First-principles data

compound & theory & remark & result \\
\hline
the gas-phase oxidative addition Ru(CO)4 + CH3CH2I → Ru(C2H5)I(CO)4 & PBE0-D3(BJ)//ωB97X-D3(BJ) & the same calculation in ωB97M-V missed its lab check on activation energies; backside and radical paths weren't searched & Δ‡H at 298 K (singlet PES, referenced to separated reactants) 47.6 kJ/mol \\
the gas-phase reaction InMe2Cl + HF → InMeFCl + CH4 & CCSD(T)//PBE0-D3(BJ) & not checked against measurements; the barrier from the reactants' complex may be much higher & apparent enthalpy barrier of the single step at 298 K, relative to infinitely separated reactants 37.6 kJ/mol \\
gas-phase reaction InMe2(NHMe) → InHMe2 + HN=CH2 & CCSD(T)//PBE0-D3(BJ) & not checked against measurements & one-step enthalpy of the transition state relative to the reactants at 298 K 141.8 kJ/mol \\
gas-phase reaction Cd(OMe)2 → CdH(OMe) + HCHO & ωB97M(2)//PBE0-D3(BJ) & not checked against measurements & one-step enthalpy of the transition state relative to the reactants at 298 K 148.9 kJ/mol \\
gas-phase reaction Mo(N(CH3)2)4 → Mo(CH3NCH2)(N(CH3)2)2 + HN(CH3)2 & ωB97M(2)//PBE0-D3(BJ) & the same calculation in ωB97M-V missed its lab check on main-group barriers; the products need a change of spin & Eyring activation enthalpy at 298 K (single step) 170.8 kJ/mol \\
gas-phase reaction cyclo[C(CH3)(SiH3)CHCHCHCH] → cyclo[C(CH2)CHCHCHCH] + SiH4 & ωB97M-V//PBE0-D3(BJ) & this method missed its lab check on main-group barriers & Eyring activation enthalpy at 298 K (single step) 294.9 kJ/mol \\
the gas-phase abstraction CuCl + CH3 → Cu + CH3Cl & ωB97M-V//ωB97X-D3(BJ) & this method missed its lab check on activation energies & ΔH‡ (298 K, doublet path, vs. separated reactants) 57.1 kJ/mol \\
gas-phase reaction TiI4 + SiH4 → TiHI3 + SiH3I & r2SCAN-D4//PBE0-D3(BJ) & not checked against measurements; the saddle lies below the separated products & apparent enthalpy barrier of the single step at 298 K, relative to infinitely separated reactants 109.0 kJ/mol \\
gas-phase reaction MoCp(allyl)(CO)2 + H2 → Mo(allyl)H(CO)2 + CpH & r2SCAN-D4//PBE0-D3(BJ) & not checked against measurements; the saddle lies below the separated products; oxidative addition wasn't searched & apparent enthalpy barrier of the single step at 298 K, relative to infinitely separated reactants 214.2 kJ/mol \\
gas-phase reaction WCl5 + H2 → WHCl4 + HCl & r2SCAN-D4//PBE0-D3(BJ) & not checked against measurements; spin-orbit coupling is treated only roughly & apparent enthalpy barrier of the single step at 298 K, relative to infinitely separated reactants 102.6 kJ/mol \\
gas-phase reaction Sr(OEt)2 → Sr(OH)(OEt) + C2H4 & CCSD(T)//PBE0-D3(BJ) & not checked against measurements & one-step enthalpy of the transition state relative to the reactants at 298 K 251.5 kJ/mol \\
gas-phase formation of IrClF5 and AlCl2F from IrF6 and AlCl3 via ligand exchange & r2SCAN-D4//ωB97X-D3(BJ) & not checked against measurements; strong spin-orbit coupling is left out & ΔH‡(298 K) from separated reactants on the quartet surface 70.8 kJ/mol \\
gas-phase reaction Si(NCO)4 + H2O → Si(NCO)3(OH) + HNCO & ωB97M(2)//PBE0-D3(BJ) & not checked against measurements; the barrier from the reactants' complex may be much higher & apparent enthalpy barrier of the single step at 298 K, relative to infinitely separated reactants 106.8 kJ/mol \\
gas-phase reaction V(NMe2)4 → VH(NMe2)3 + MeN=CH2 & PBE0-D3(BJ) & not checked against measurements & one-step enthalpy of the transition state relative to the reactants at 298 K 211.6 kJ/mol; STS − S_reactants at 298 K and 1 bar, single step -1 J/(mol K) \\
gas-phase reaction GaMe2(OEt) → GaMe2(OH) + C2H4 & PBE0-D3(BJ) & not checked against measurements & one-step enthalpy of the transition state relative to the reactants at 298 K 255.6 kJ/mol; STS − S_reactants at 298 K and 1 bar, single step 9 J/(mol K) \\
the gas-phase protolysis SiBr4 + HI → SiBr3I + HBr & ωB97M-V//ωB97X-D3(BJ) & this method missed its lab check on activation energies & Δ‡H at 298 K (singlet PES, referenced to separated reactants) 181.5 kJ/mol \\